Simulation summary

otherwise clean silicon (001)-(2×1) surface, reaction SiHCl* → SiCl* + H* (decomposition of an adsorbed fragment; the group's H moves to a surface Si atom that is bonded to its site) bridging neighbouring atoms of two dimers in one row (Si and Si), surface cell area 2.36 nm² | transition-state theory on RPBE//r2SCAN+rVV10 (remark: r2SCAN+rVV10 missed its lab check on barriers; a spin crossing wasn't calculated; a state with two lone dangling bonds may have a lower, spin-polarized form) | log10 of the rate constant of crossing the barrier in s⁻¹ (400 °C): 9.9 | log10 of the rate constant of crossing the barrier in s⁻¹ (600 °C): 10.7 | log10 of the rate constant of crossing the barrier in s⁻¹ (800 °C): 11.2 | log10 of the rate constant of crossing the barrier in s⁻¹ (1000 °C): 11.5
otherwise clean 2×1 surface of fully strained Si0.5Ge0.5(001) on Si, in-plane strain −2.0%, reaction PH* → P* + H* (decomposition of an adsorbed fragment; the group's H moves to a surface Ge atom that is bonded to its site) bridging neighbouring atoms of two dimers in one row (Si and Si), surface cell area 2.36 nm² | transition-state theory on r2SCAN+rVV10 (remark: this method missed its lab check on barriers; one random arrangement of the alloy; the reference surface relaxed to a lower form) | log10 of the rate constant of crossing the barrier in s⁻¹ (400 °C): 4.5 | log10 of the rate constant of crossing the barrier in s⁻¹ (600 °C): 6.4 | log10 of the rate constant of crossing the barrier in s⁻¹ (800 °C): 7.6 | log10 of the rate constant of crossing the barrier in s⁻¹ (1000 °C): 8.5
amorphous SiO2 surface bearing 4.1 OH groups per nm², reaction O-SiH3* + H2O → O-SiH2(OH)* + H2 (co-reactant's ligand exchange; following O-H* + SiH3(NiPr2) → O-SiH3* + HNiPr2; the grafted Si is bonded to one O of the surface), surface cell area 1.45 nm² | transition-state theory on rev-vdW-DF2//r2SCAN+rVV10 (remark: r2SCAN+rVV10 missed its lab check on barriers; one patch of a glass that a learned potential made) | log10 of the rate constant of crossing the barrier in s⁻¹ (from the adsorbed state, 300 °C): 0.9 | log10 of the rate constant of crossing the barrier in s⁻¹ (from the adsorbed state, 400 °C): 2.2